Simulation summary

α-Ga2O3 (R-3c), interstitial Li, charge +1, no free-carrier scattering, 1e20 defects/cm³, averaged over directions | HSE06 (partly with r2SCAN force constants) + T-matrix and Boltzmann transport (remark: the same calculation in r2SCAN missed its lab check on dopants that give free carriers; the defect's scattering is probably a little low) | thermal conductivity (lattice part, 200 K): 22.5 W/(m·K) | thermal conductivity (lattice part, 400 K): 10.1 W/(m·K) | thermal conductivity (lattice part, 600 K): 6.71 W/(m·K)
amorphous HfO2 surface with an OH density of 6.7 nm⁻², reaction [C11H19O2]* + HfCp(NMe2)3 → NMe2* + [C11H19O2]Hf(C5H5)(NMe2)2* (HfCp(NMe2)3 = (cyclopentadienyl)tris(dimethylamido)hafnium) at a full inhibitor layer of 2,2,6,6-tetramethyl-3,5-heptanedione (enol) (bound by Hthd + OH* → C11H19O2* + H2O; 1.7 per nm²), 1.19 nm² cell, gas at 10 Pa | transition-state theory on rev-vdW-DF2//r2SCAN+rVV10 (remark: not checked against measurements; from a constrained structure, not a true saddle; one patch of a glass that a learned potential made; the final products' energy is unknown; with estimated vibrations) | lg(r_net / s⁻¹) per site, competing pathways excluded, T = 150 °C: -56.8 | lg(r_net / s⁻¹) per site, competing pathways excluded, T = 250 °C: -47.3 | lg(r_net / s⁻¹) per site, competing pathways excluded, T = 350 °C: -40.9
low-density non-crystalline InGaZnO4 (mass density 4.75 g/cm³), Ga atom (bonded to 4 O; 3.51 Å from the defect) at an O vacancy (charge 0; the missing O was bonded to 2 Ga and 1 Zn; nearest metals Zn at 1.3 Å, Ga at 1.6 Å, Ga at 1.7 Å, Ga at 3.5 Å and In at 3.8 Å) | DFT-r2SCAN (remark: not checked against measurements; a learned potential made the glass; with the core hole its sign may differ) | initial-state Ga 1s binding energy relative to the average for gallium in the defect-free film: 0.08 eV | initial-state gallium 1s core-electron binding energy minus that of the same atom without the defect: 0.08 eV
the reaction CCHCHCHC* → CHCHC* + CHC* on Al-terminated Al3Ti(110) | harmonic transition-state theory on r2SCAN+rVV10//rev-vdW-DF2 (remark: the same calculation in rev-vdW-DF2 missed its lab check on barriers) | log10 of the forward rate coefficient in s⁻¹ at 200 °C: 0.0 | log10 of the forward rate coefficient in s⁻¹ at 300 °C: 2.3 | log10 of the forward rate coefficient in s⁻¹ at 400 °C: 3.9 | log10 of the reverse rate coefficient in s⁻¹ per surface site at 300 °C, for unit coverages of the reacting species: 4.9
Cr single atom + V_S(top) in free-standing 1H-WS2 monolayer, where it lands from below | r2SCAN+rVV10 | atoms-in-molecules (AIM) charge on Cr: 0.87 e | atomic moment of chromium by Hirshfeld analysis: 4.46 Bohr magnetons | total magnetisation: 6 Bohr magnetons | minimum Cr–S separation: 2.40 angstrom | minimum Cr–W separation: 3.02 angstrom
orthorhombic NiSi (nickel silicide) (Pnma), nickel–silicon divacancy | PBEsol + transition-state theory with r2SCAN vibrations (remark: the same calculation in r2SCAN missed its lab check on diffusion in compounds) | base-10 logarithm of the a-axis defect diffusivity in cm²/s at 300 °C: -10.9
interstitial molecular O2 in amorphous In-Ga-Zn-O with In:Ga:Zn of 2:1:1, at a site beside a void where it rests at charge 0 as a triplet O2 molecule, with O bonded to In at 2.61 Å, and O bonded to Zn at 2.30 Å | DD-PBE0 (remark: a learned potential made the glass; not checked against measurements, and a related check on crystals missed; one site in one model; includes a lasting rearrangement of the glass) | U_eff: 0.34 eV
amorphous Al2O3 with 7.2 OH per nm², Cl atom (bonded to Hf; accepting an H bond from O; Cl-Hf 2.47 Å; one of 2 alike) of intact adsorbed HfCl4, coverage 0.90 per nm² | HSE06 ΔSCF on r2SCAN+rVV10 geometries (remark: not checked against measurements; one small patch, and a learned potential made the glass; the surface is metastable, as it has a lower form; a bond of the surface opens) | Cl 2p3/2 core-level shift with respect to Hf-bound Cl in gaseous HfCl4: -3.26 eV
cubic Cu (Fm-3m), Ni solute substituting for Cu at the edge dislocation with Burgers vector 1/2⟨110⟩, Burgers vector 1/2⟨110⟩, line along ⟨112⟩, glide plane (111), one defect per 8.7 Å of line | RPBE on PBEsol geometries (remark: the same calculation in r2SCAN missed its lab check) | defect–dislocation interaction energy, with attraction counted as positive: 0.02 eV
product complex (PC) for the ligand exchange RhCl(CO)2(g) + AlH3(g) → RhH(CO)2(g) + AlH2Cl(g), singlet | ωB97M-V//ωB97X-D3(BJ) (remark: not checked against measurements) | ΔH(298 K) relative to separated reactants: -286.4 kJ mol⁻¹
decomposition of surface-bound CHC to surface-bound C2 and hydrogen adatom on Ir(111) | rev-vdW-DF2 (remark: this method missed its lab check) | activation energy from the adsorbed reactant: 1.44 eV
the aqueous cleavage of the Si-H bond of Si(OSiH3)(SiH3)(OH)-H (a cluster model of silicon with oxygen) by F⁻, 3 further explicit waters, etchant at 1 mol/L, associative path | ωB97M-V/C-PCM//B3LYP-D4 (remark: this method missed its lab check; the change with temperature is unreliable) | decadic logarithm of the Eyring–Polanyi rate per bond in s⁻¹ at 80 °C with etchant at 1 mol dm⁻³: 2.4
pseudomorphic V on Al(110), 1 monolayer | r2SCAN+rVV10 | Φ: 3.91 eV | shortest bond from the contact layer to a substrate Al atom: 2.63 angstrom | size of the outermost atomic layer's Hirshfeld spin moment, per atom: 2.90 Bohr magnetons | d-band center of the top layer relative to the Fermi level: 0.89 eV
atomic Cl adsorbed on Si-terminated tetragonal MoSi2(112) | detailed balance with unit sticking on rev-vdW-DF2 (remark: this method missed its lab check on binding energies) | desorption rate constant at 200 °C, log10(k/s⁻¹): -25.7 | desorption rate constant at 300 °C, log10(k/s⁻¹): -18.8 | desorption rate constant at 400 °C, log10(k/s⁻¹): -13.9
amorphous In-Ga-Zn oxide (In:Ga:Zn = 1:3:2), O atom (neighbours Ga at 1.87 Å (which has 4 O), Ga at 1.88 Å (4 O), Ga at 2.04 Å (5 O)), defect-free, quenched sample 2, 1 eV broadening, energy scale calibrated to ZnO's measured peak | LAK with a full core hole on r2SCAN geometries (remark: not checked against measurements; a learned potential made the glass) | absolute height of the 1st of 2 peaks in the oxygen K-edge absorption spectrum: 1.58 Mb | O K-edge XAS peak cross-section (peak 2 of 2): 0.47 Mb
gas-phase reaction AlMe2(acac) → AlMe(acac) + Me, acac: acetylacetonato | a collision-limit estimate on CCSD(T)//PBE0-D3(BJ) (remark: not checked against measurements) | upper limit of log10 k∞ (k∞ in s⁻¹) at 200 °C: -21.8 | upper limit of log10 k∞ (k∞ in s⁻¹) at 300 °C: -14.7 | upper limit of log10 k∞ (k∞ in s⁻¹) at 400 °C: -9.8
gaseous TeOBr⁻, singlet, anion of: bromooxotellurium | ωB97X-D3(BJ) (remark: a ground state's spin is unsure) | Hirshfeld atomic charge of Te: -0.06 e | Hirshfeld atomic charge of O: -0.55 e | Hirshfeld atomic charge of Br: -0.39 e
low quartz (SiO2), fluorine–fluorine defect pair (F_O–F_O), charge +1, spin 1/2, about C1 symmetry, nucleus: O with 2 Si at 1.59 to 1.63 Å, 1.59 Å from the atom with the most spin, the higher in isotropic coupling's size of 2 such | DD-PBE0 on HSE06 geometries (remark: this charge is never the stable one) | ¹⁷O Fermi contact term: -51.4 MHz | anisotropic ¹⁷O hyperfine coupling constant b (A∥ = a + 2b): -13.7 MHz | quadrupolar coupling constant χ of oxygen-17: -5.10 MHz | spin-up minus spin-down electron count in the atom's Voronoi cell: 0.081 electrons
amorphous In-Ga-Zn oxide (In:Ga:Zn = 3:1:1), O atom (neighbours Ga at 1.88 Å (which has 4 O), Zn at 2.04 Å (3 O), In at 2.12 Å (5 O), Zn at 2.15 Å (5 O); 2.56 Å from the defect) at an O vacancy (charge 0; the missing O was bonded to 2 In and 2 Zn; nearest metals In at 1.8 Å, Zn at 2.0 Å, Zn at 2.1 Å, In at 2.4 Å and Zn at 3.2 Å) | HSE06 ΔSCF on r2SCAN geometries (remark: not checked against measurements; a learned potential made the glass) | ΔBE(O 1s) relative to the O mean in the defect-free film: 0.61 eV
cubic Ru-Al compound RuAl (Pm-3m), S bound to the Ru vacancy, S next to 7 Ru and 4 Al, one Al atom moved from its own site to a site of Ru | DFT-r2SCAN | nearest S–Ru separation: 2.28 angstrom | nearest S–Al separation: 2.86 angstrom | off-centre distance of sulfur from the closest ideal aluminum site (vacated): 0.26 angstrom
amorphous phase of In-Ga-Zn-O with 1:3:6 cation stoichiometry, Zn atom (bonded to 4 O; 2.89 Å from the defect) at interstitial H (charge -1; as a hydroxyl; nearest metals Zn at 2.3 Å, Zn at 2.4 Å, Ga at 2.4 Å, Zn at 2.7 Å and Zn at 2.9 Å) | LAK on r2SCAN geometries (remark: such values missed their lab check; a learned potential made the glass; metals trap two of the electrons, and in HSE06 such forms are almost never as stable as charge +1) | electric quadrupole interaction constant C_Q(⁶⁷Zn): 17.7 MHz
the reaction Ru(acac)2(CO)* → Ru(acac)(CO)* + acac* on Ru(10-11), acac: acetylacetonate | harmonic transition-state theory on rev-vdW-DF2 (remark: this method missed its lab check on barriers; the barrier may be too low, as DFT didn't follow the whole path) | log10 of the forward rate coefficient in s⁻¹ at 200 °C: 7.8 | log10 of the forward rate coefficient in s⁻¹ at 300 °C: 8.8 | log10 of the forward rate coefficient in s⁻¹ at 400 °C: 9.5 | log10 of the reverse rate coefficient in s⁻¹ per surface site at 300 °C, for unit coverages of the reacting species: 2.0
cubic Mo (Im-3m), interstitial nitrogen atom, 108-site supercell | DFT-r2SCAN | partial charge on nitrogen from Bader analysis: -1.51 e | nearest N–Mo separation: 1.94 angstrom | number of nearest neighbors of the N atom: 6 | trace of the relaxation volume tensor: 8.0 Å³ | minimum elastic dipole eigenvalue P_min: 6.7 eV | intermediate principal value of the double-force tensor: 6.7 eV
isolated neutral Ca–Ti atom pair, lowest electronic state found, head-on collision, by centre-of-mass energy | scalar-relativistic MP2 (remark: not checked against measurements; less sure, as one determinant describes the pair poorly) | minimum approach distance at an energy of 3 eV: 1.908 angstrom
cubic AlSb (aluminum antimonide) (F-43m), 90-degree Shockley partial, Burgers vector 1/6⟨112⟩, line along ⟨110⟩, glide plane (111), core structure: glide set, with the double-period reconstruction, dipole array with cores 21 Å apart | DFT-r2SCAN (remark: not checked against measurements) | lower end of the bond-angle range at the Sb core: 95 ° | largest bond angle in the Sb core: 133 ° | minimum relative change in atomic Voronoi volume at the Sb core, relative to bulk: -5.6 % | upper limit of the per-atom Voronoi volume change with respect to the perfect crystal, Sb core: 7.9 %
aqueous cleavage of the Si-O bond of SiH-O at a corner of the cage Si4O6, whose other corners bear H (a cluster model of hydrogen silsesquioxane) by acid hydrolysis with H3O⁺, 3 further explicit waters, etchant at 1 mol/L, associative path | ωB97M-V/SMD//B3LYP-D4 (remark: this method missed its lab check; probably too high, as the hydronium must stay beside the bond) | largest free energy barrier at 25 °C measured from the reactants or any preceding minimum: 62.6 kJ mol⁻¹ | decadic logarithm of the Eyring–Polanyi rate per bond in s⁻¹ at 25 °C with etchant at 1 mol dm⁻³: 1.8 | log k_2 (Eyring, per bond, k_2 in M⁻¹ s⁻¹, 25 °C, infinite dilution): 1.8
isolated neutral Al–Hg atom pair, lowest electronic state found | scalar-relativistic r2SCAN | highest occupied molecular orbital (HOMO) energy at r = 2 Å: -3.92 eV | highest occupied molecular orbital (HOMO) energy at r = 2.2 Å: -3.78 eV | highest occupied molecular orbital (HOMO) energy at r = 2.4 Å: -3.65 eV | highest occupied molecular orbital (HOMO) energy at r = 2.6 Å: -3.55 eV
Na single atom on a free-standing 1H-MoS2 monolayer with a single O-for-S substitution in the top S layer | RPBE on r2SCAN+rVV10 geometries (remark: the same calculation in r2SCAN+rVV10 missed its lab check) | E_bind at the most favourable binding site, free-atom reference, positive when bound: 1.22 eV | E_TS − E_free atom for penetration through the sheet: 6.52 eV | energy at the most stable site relative to an adatom on the pristine sheet: -0.35 eV | relative energy of the pass-through transition state (zero: adatom on pristine sheet): 7.39 eV
aqueous cleavage of the Si-H bond of Si(SiH3)(CH3)(OH)-H (a cluster model of silicon with carbon) by OH⁻, 3 further explicit waters, etchant at 1 mol/L, an alternative to the lowest path found, associative path | PBE0-D3(BJ)/SMD//B3LYP-D4 (remark: this method missed its lab check) | largest free energy barrier at 25 °C measured from the reactants or any preceding minimum: 58.5 kJ mol⁻¹
unsupported (101) nanosheet comprising 5 cationic layers of t-Hf0.5Zr0.5O2 (P42/nmc), indexed on a 3.6 × 3.6 × 5.2 Å cell, Hf and Zr in alternate planes, with 3 NH3 taken up on each face per 45 Å² cell | r2SCAN on r2SCAN+rVV10 geometries (remark: not checked against measurements; it may have no barrier to the lower form; some molecules are loosely bound and turn easily; sensitive to the arrangement of H; only metastable) | absolute value of the vacuum-level discontinuity across the film: 0.37 eV
(010)-oriented monoclinic ZrO2 between two (001)-oriented TiN electrodes with O added at an areal density of 5.5 nm⁻², Ti atom (bonded to 2 O at 1.91 to 1.95 Å and 5 N at 2.07 to 2.59 Å; 0.4 Å outside the electrode's outer plane) in a stack | PBEsol ΔSCF on r2SCAN geometries (remark: atoms' shifts narrowly missed their lab check; one small model of the interface) | Ti 2p3/2 binding energy relative to the Fermi level, calibrated to one measured line: 456.69 eV | ΔE_B(Ti 2p) relative to the mean line inside the electrode: 1.20 eV | Ti 2p BE shift due to initial-state effects, relative to the average BE inside the electrode: 1.10 eV | core-hole screening contribution to the Ti 2p binding energy shift from the average line position inside the electrode: 0.10 eV
bixbyite In2O3 (Ia-3), Ru on In's site, charge +2, spin 3/2, on the In site with 6 O at a mean 2.18 Å, about S6 symmetry, nucleus: In with 6 O at 2.10 to 2.33 Å, 3.36 Å from the atom with the most spin, mean of 6 alike | DFT-HSE06 (remark: the isotropic part lacks core polarization) | ¹¹⁵In isotropic hyperfine constant: 28.1 MHz | axial hyperfine parameter b for indium-115 (with A∥ = a + 2b): 2.61 MHz